When Rb2AgPa2Se6 (C2/m) is calculated with r2SCAN+rVV10 shifted to the HSE06 gap, the refractive index n for 589 nm light polarised normal to (001) is 2.41, the RI at 589 nm (along b) is 2.41 and the index of refraction for a-polarized light (589 nm) is 2.91.

We ran r2SCAN on Na2Tl(CO3)(PO4) (P21/m, no. 11) and found that its electron effective mass along b is 0.53 mₑ, its effective electron mass at 5° to the a* axis is 0.75 mₑ and its effective mass m_n* for electrons 5° away from the c axis is 1.4 mₑ.

We ran r2SCAN on intermetallic ScNi4Ga8 (I4/mmm, no. 139) and found that its C_abs/V of a small sphere in water (400–700 nm) is 13 μm²/μm³ and its C_abs/V of a small sphere in water (700–1350 nm) is 5.1 μm²/μm³.

We ran r2SCAN on intermetallic ScCu9Ga2 (R-3m, no. 166) and found that its unscreened plasma frequency is 5.05 eV, its √⟨v_F²⟩ is 5.31 ×10⁵ m/s, its ρ_0λ product is 11.3 ×10⁻¹⁶ Ω m², its smallest intraband plasma frequency is 4.80 eV, its ħω_p (max) is 5.51 eV and its ρλ product along the best axis is 9.44 ×10⁻¹⁶ Ω m².

When Cs2NaLi3Sb2 (Pm) is calculated with r2SCAN+rVV10, the b-axis hole mass m_h,b is 0.24 mₑ, the c-axis hole effective mass is 1.1 mₑ and the m_h* (⊥ bc plane) is 18 mₑ.

When Ba8Bi3PI4 (R-3m, no. 166) is calculated with r2SCAN+rVV10, the n(Ba 5p) per atom summed over filled states is 6.0, the mean energy of the filled barium 5p states measured from the valence band edge is -13.45 eV, the n(Bi 6s) per atom summed over filled states is 1.8, the mean energy of the filled bismuth 6s states measured from the valence band edge is -9.05 eV, the n(Bi 6p) per atom summed over filled states is 5.0 and the mean energy of the filled bismuth 6p states measured from the valence band edge is -0.53 eV.

We ran r2SCAN on intermetallic ScGa (P4/mmm, no. 123) and found that its Ga quadrupolar coupling constant C_Q (absolute value) is 30.4 MHz and its highest zero-field quadrupole resonance frequency of the Ga nuclei is 15.2 MHz.

When Ca2Pd3ZnAs4 (P-4m2) is calculated with r2SCAN, the lightness in the CIE L*a*b* color space is 67, the redness (a*) is 5, the CIELAB yellow-blue coordinate b* is 3 and the chroma C* is 6.

We ran r2SCAN+rVV10 shifted to the HSE06 gap on BiCmI6 (C2, no. 5) and found that its photon energy at which the direct absorption coefficient reaches 1 μm⁻¹ is 3.70 eV, its computed energy difference ΔE (absorption onset minus band gap) is 0.29 eV, its photon energy at which the direct absorption coefficient reaches 10 μm⁻¹ is 3.91 eV, its linear absorption coefficient (direct transitions, 589 nm) is 0.00 per μm and its ideal solar cell efficiency for a 0.5 μm thick absorber with direct absorption only is 0.5 %.

When La3Co2Sn7 (Cmmm) is calculated with r2SCAN, the formation energy per atom is -0.55 eV/atom.

We ran r2SCAN on Rb3Eu(BO3)2 (Pnnm, no. 58) and found that its electron DOS effective mass is 4.1 mₑ, its N_c at 300 K is 2.1e+20 cm^-3, its energy separation to the next conduction band of the same spin is 0.00 eV, its energy of the opposite-spin conduction band minimum above the CBM is 3.28 eV, its effective mass of holes is 2.6 mₑ and its m*_DOS,h is 2.9 mₑ.

When the Mössbauer signal from 119Sn nuclei in cesium gold tin sulfide (Cs2Au2SnS4) (Fddd, no. 70) is calculated with r2SCAN+rVV10, the Sn Mössbauer isomer shift with respect to CaSnO3 or SnO2 is 1.44 mm/s, the Sn Mössbauer ΔE_Q is -0.46 mm/s, the principal component of the electric field gradient at the tin site is 5.44 ×10²¹ V/m² and the η of the EFG at Sn is 0.37.

We ran r2SCAN+rVV10 on ReF6 (Pnma) and found that its effective density of states in the valence band at 300 K is 1.1e+21 cm^-3 and its energy offset ΔE to the next same-spin valence band is 0.00 eV.

We ran HSE06 on titanite-type NaTiO(PO4) and found that its computed smallest direct gap is 4.96 eV and its computed E_g^SOC is 4.92 eV.

When Na8CeSi6O18 (R-3m) is calculated with r2SCAN, the r2SCAN band gap without spin-orbit coupling is 2.25 eV.

We ran r2SCAN+rVV10 shifted to the HSE06 gap on AgSeO3 (P-1) and found that its refractive index extrapolated to infinite wavelength is 2.50, its clamped-ion dielectric permittivity ε(∞) is 6.23, its optical constant n at 589 nm is 5.50, its Δn(λ → ∞) is 1.074, its birefringence at 589 nm is 5.099 and its photon energy at which the direct absorption coefficient reaches 1 μm⁻¹ is 2.02 eV.

When intermetallic W2Co3Ir3 (Pm, no. 6) is calculated with r2SCAN, the n(W 5d) per atom summed over filled states is 4.9, the DOS-weighted average of E − E_F over occupied W 5d states is -3.70 eV, the n(Co 3d) per atom summed over filled states is 7.8, the DOS-weighted average of E − E_F over occupied Co 3d states is -2.44 eV, the n(Ir 5d) per atom summed over filled states is 7.9 and the DOS-weighted average of E − E_F over occupied Ir 5d states is -3.98 eV.

We ran r2SCAN on elpasolite Cs2NaScF6 (Fm-3m, no. 225) and found that its average electron effective mass is 19.00 mₑ.

We ran r2SCAN on yttrium bismuth ruthenium oxide (YBi2RuO8) (Cmmm, no. 65) and found that its n(Y 4d) per atom summed over filled states is 1.1, its DOS-weighted average of E − E_F over occupied Y 4d states is -3.99 eV, its n(Bi 6s) per atom summed over filled states is 1.4, its DOS-weighted average of E − E_F over occupied Bi 6s states is -9.24 eV, its n(Bi 6p) per atom summed over filled states is 1.1 and its DOS-weighted average of E − E_F over occupied Bi 6p states is -5.23 eV.

When intermetallic Ti2Cu2Ga3 (Cmcm, no. 63) is calculated with r2SCAN, the principal component of the electric field gradient at the copper site is 2.74 ×10²¹ V/m², the η of the EFG at Cu is 0.19, the Cu quadrupolar coupling constant C_Q (absolute value) is 14.6 MHz and the highest zero-field quadrupole resonance frequency of the Cu nuclei is 7.34 MHz.

We ran r2SCAN on intermetallic HfRhZn3 (P21/m, no. 11) and found that its C_abs/V of a small sphere in water (400–700 nm) is 13 μm²/μm³ and its C_abs/V of a small sphere in water (700–1350 nm) is 3.6 μm²/μm³.

We ran r2SCAN on intermetallic HfPd6Au (P4/mmm, no. 123) and found that its Fermi-level DOS including spin-orbit effects is 0.57 per eV per atom.

When Li3BP2O8 (P-1, no. 2) is calculated with r2SCAN shifted to the HSE06 gap, the refractive index extrapolated to infinite wavelength is 1.57, the clamped-ion dielectric permittivity ε(∞) is 2.47, the optical constant n at 589 nm is 1.58, the Δn(λ → ∞) is 0.008, the birefringence at 589 nm is 0.008 and the Abbe number (ν_d) is 93.

When yttrium copper zirconium sulfide (YCuZrS4) (Imma, no. 74) is calculated with r2SCAN, the C11 is 133 GPa, the C12 is 43.6 GPa, the C13 is 54.3 GPa, the C22 is 114 GPa, the C23 is 58.1 GPa and the C33 is 114 GPa.

We ran r2SCAN+rVV10 on intermetallic La3HfBi5 (P63/mcm, no. 193) and found that its C11 is 106 GPa, its C12 is 44.3 GPa, its C13 is 33.0 GPa, its C33 is 113 GPa and its C44 is 31.1 GPa.

We ran r2SCAN on pyrite-type NiSe2 (Pa-3) and found that its mean atomic spin moment of nickel including its induced spin density is 1.58 μ_B.

We ran r2SCAN+rVV10 on K2MoS4 (dipotassium tetrathiomolybdate) (Pnma, no. 62) and found that its C44 is 7.0 GPa, its C55 is 10.0 GPa and its C66 is 8.7 GPa.

We ran r2SCAN+rVV10 on C26H28O4 (P-1, no. 2) and found that its atomic volume is 8.8 A^3/atom.

When potassium yttrium plutonium telluride (K3YPu2Te6) (C2/m, no. 12) is calculated with r2SCAN+rVV10 shifted to the HSE06 gap, the computed energy difference ΔE (absorption onset minus band gap) is 0.17 eV, the photon energy at which the direct absorption coefficient reaches 10 μm⁻¹ is 3.09 eV, the linear absorption coefficient (direct transitions, 589 nm) is 0.00 per μm and the ideal solar cell efficiency for a 0.5 μm thick absorber with direct absorption only is 16.1 %.

When yttrium silver sulfide (YAgS2) (Pnma, no. 62) is calculated with r2SCAN, the computed bandgap is 2.57 eV.

When intermetallic Pd2CuAu (P4/mmm, no. 123) is calculated with r2SCAN, the 450 nm reflectance is 53 %, the 550 nm reflectance is 59 %, the 633 nm reflectance is 64 % and the 650 nm reflectance is 65 %.

We ran r2SCAN on CaPt3Ga6 (P21/m) and found that its Fermi-level DOS including spin-orbit effects is 0.37 per eV per atom.